## InGe2SbTe5 (#156)
HSE06 results
theoretical direct band gap: 0.86 eV